formula & symmetry & theory & remark & direct-transition absorption onset at α = 1 × 10⁴ cm⁻¹ [eV] & computed onset energy in excess of the band gap E$_{g}$ [eV] & direct-transition absorption onset at α = 10 × 10⁴ cm⁻¹ [eV] & absorption coefficient at 589 nm from direct transitions [per μm] & ideal solar cell efficiency for a 0.5 μm thick absorber with direct absorption only [%] \\
\hline
O7 Se1 Te2 & Pmn2$_{1}$ & r2SCAN+rVV10 shifted to the HSE06 gap & - & 4.72 & 0.17 & 4.97 & 0.00 & 0.0 \\
Ba2MnTe2F2 & P-4m2 & r2SCAN+rVV10 shifted to the HSE06 gap & - & 2.99 & 0.29 & 3.37 & 0.00 & 5.2 \\
B1 La1 N2 & P$\bar{1}$ & r2SCAN shifted to the HSE06 gap & - & 3.49 & 0.24 & 3.85 & 0.00 & 1.2 \\
trigonal KLiSO$_{4}$ & - & r2SCAN shifted to the HSE06 gap & - & 8.83 & 1.56 & 9.51 & 0.00 & 0.0 \\
C$_{12}$H$_{44}$Cl$_{6}$N$_{6}$O$_{4}$ & P$\bar{1}$ & r2SCAN+rVV10 shifted to the HSE06 gap & - & 6.85 & 0.12 & 7.34 & 0.00 & 0.0 \\
O13 S2 Te2 Yb2 & P$\bar{1}$ & r2SCAN shifted to the HSE06 gap & - & 4.30 & 0.00 & 7.84 & 0.00 & 0.0 \\
Cl2 La1 Np1 O2 & P4mm & r2SCAN shifted to the HSE06 gap & - & 2.93 & 0.22 & 4.19 & 0.00 & 4.2 \\
Cd2 H2 O6 S1 & P2$_{1}$/c & r2SCAN shifted to the HSE06 gap & - & 5.37 & 0.67 & 6.53 & 0.00 & 0.0 \\
CuAlS2 & P-4m2 & r2SCAN shifted to the HSE06 gap & - & 2.90 & 0.13 & 4.20 & 0.00 & 5.3 \\
F1 O8 Pa1 S2 & P$\bar{3}$m1 & r2SCAN shifted to the HSE06 gap & - & 3.62 & 0.00 & 3.74 & 0.00 & 0.8 \\
C$_{12}$H$_{14}$N$_{2}$NiO$_{4}$ & C2/c & r2SCAN+rVV10 shifted to the HSE06 gap & - & 3.93 & 0.03 & 4.06 & 0.00 & 0.1 \\
CrSO4·5H2O & P-1 & r2SCAN+U+rVV10 shifted to the HSE06 gap & - & 6.26 & 2.13 & 8.44 & 0.00 & 0.0 \\
Lu7 O12 Y1 & I2$_{1}$2$_{1}$2$_{1}$ & r2SCAN shifted to the HSE06 gap & - & 5.41 & 0.04 & 6.55 & 0.00 & 0.0 \\
Co3 O8 U2 & Pnnm & r2SCAN+U shifted to the HSE06 gap & - & 4.07 & 0.38 & 4.36 & 0.00 & 0.1 \\
ordered Rb$_{3.5}$Na$_{0.5}$ZnO$_{3}$ & P$\bar{1}$ & r2SCAN shifted to the HSE06 gap & - & 3.12 & 0.06 & 4.53 & 0.00 & 3.2 \\
Br1 F2 Nd1 & R$\bar{3}$m & r2SCAN+rVV10 shifted to the HSE06 gap & 4f levels left out & 6.29 & 0.05 & 6.48 & 0.00 & 0.0 \\